DFT results

formula & symmetry & system & method & net spin moment [μ_B/atom] \\
\hline
NbMn$_{2}$Al & #225 & FM & DFT (LDA) & 0.50 \\